the F dopant at the O site of amorphous In-Ga-O with cation ratio In:Ga = 1:1 (averaged over sites, E_F = CBM, ½F2 and ½O2 references) was studied in DD-PBE0 (remark: a learned potential made the glass; not checked against measurements; some sites trap no further electrons), where its energy required to form the defect in charge state +1 equals -0.37 eV.
Within r2SCAN+rVV10, HfO2:(Sc,P) in the polar Pca2₁ phase, on 9.38% and 9.38% of cation sites respectively (zero stress, single Hf26Sc3P3O64 SQS, lowest-energy unconstrained switching path found, 32 f.u. reversed) (remark: the saddle is unconfirmed) is found to have a V/N_cation at the transition state of 33.58 Å3 and a calculated E_g (at the transition state) of 3.91 eV.
Within PBE0-D3(BJ)//ωB97X-D3(BJ), the gas-phase dissociative electron attachment e⁻ + Ta(CH2SiMe3)Cl4 → TaCl4⁻ + CH2SiMe3 (remark: not checked against measurements; a ground state's spin is unsure) is found to have a thermochemical onset at 0 K of 0.80 eV.
Within HISS, a Ge dangling bond (backed by three Ge) with added Cl near the interface of HfO2 on Ge(001) (0.4 Å into the Ge from interface 1, the upper (001) face of Ge against HfO2) (remark: one site in one model; the site was built around H, so may be tight; a lower structure may be missing; not checked against measurements) is found to have a binding energy of Cl relative to a free Cl atom (positive if bound), charge state 0 before and after binding of 1.95 eV, a binding energy referenced to a single Cl atom in vacuum (p-type limit with E_F at the Ge VBM, positive for exothermic binding) of 1.95 eV, a Cl detachment energy to a free atom (electron chemical potential at Ge midgap, positive if bound) of 1.84 eV and a binding energy E_b with respect to a free Cl atom (E_F at the Ge CBM, E_b > 0 if bound) of 1.37 eV.
interstitial H in amorphous In-Y-O with an In/Y atomic ratio of 5/1 was studied in HISS (remark: a learned potential made the glass; not checked against measurements; some of its traps are shallow in r2SCAN, and may ionise in a larger cell), where its σ of ε(+1/-1) over sites equals 0.27 eV and its standard deviation of the (+1/-1) charge transition level over sites, after any downhill hop in each charge state equals 0.27 eV.
gaseous SeMe(NiPr2) (name: (diisopropylamido)(methyl)selenium) was studied in ωB97M-V//ωB97X-D3(BJ) (remark: not checked against measurements; the ion is at best metastable), where its ionization energy (adiabatic) equals 7.02 eV.
Within r²SCAN, Ti_Ga at an (a+c)-type threading mixed dislocation in hexagonal GaN (P63mc) (slip vector 1/3⟨11-23⟩, slip plane (1-100), line sense [0001], minimum-energy core found, single defect in a cell 10.4 Å long along the line) (remark: this method missed its lab check in Si; may not be converged with the cell's size; the clean core glided as it trapped holes) is found to have a defect–dislocation binding energy at E_F = E_V + 0.5 eV, positive for attraction of 0.93 eV and a defect–dislocation binding energy at E_F = E_V + 1.99 eV, positive for attraction of 1.30 eV.
Within HISS, gallium substituting for aluminum near the interface of amorphous Al2O3 on amorphous In3GaZn2O8 (0.6 Å into the amorphous Al2O3 from interface 2, at a site bonded to 5 O, Fermi level at the VBM of amorphous In3GaZn2O8, against α-Ga and fcc Al) (remark: one site in one model; a hybrid's energy for a metal is a doubtful reference; not checked against measurements) is found to have a formation energy of the 0 charge state of 3.02 eV.
a Si dangling bond (backed by three O) with P in place of the Si near the interface of SiO2 on Si(001) (model 2) (in the amorphous SiO2, 2.6 Å away from interface 1) was studied in HSE06 (remark: one site in one model; not checked against measurements), where its passivation reaction energy (negative if exothermic) exchanging atoms with black P and Si (Fermi level at mid-gap of Si) equals 0.43 eV.
Within PBEsol at r2SCAN's lattice, H_i–H_i in rhombohedral LaAlO3 (R-3c) (q = 0, point group C_i) is found to have a hydrogen–hydrogen bond distance in the defect centre of 0.786 angstrom.
Within G0W0@ωB97X-D3(BJ)//ωB97X-D3(BJ), gaseous MoCl5(NHtBu) (name: (tert-butylamido)pentachloromolybdenum) (remark: not checked against measurements) is found to have a binding energy of occupied level 13, counted from the highest, with levels of like energy grouped of 14.2 eV, a binding energy of occupied level 14, counted from the highest, with levels of like energy grouped of 14.2 eV, a binding energy of occupied level 15, counted from the highest, with levels of like energy grouped of 14.4 eV, a binding energy of occupied level 16, counted from the highest, with levels of like energy grouped of 14.6 eV, a binding energy of occupied level 17, counted from the highest, with levels of like energy grouped of 15.5 eV and a binding energy of occupied level 18, counted from the highest, with levels of like energy grouped of 16.1 eV.
Within r²SCAN, H_i–Ga_Al in θ-Al2O3 (C2/m) (defect charge -1, C1 point symmetry) is found to have an average distance between the defect H atom and 2 neighboring Al atoms of 1.611 angstrom and a total magnetic moment (spin contribution) of 0 μ_B.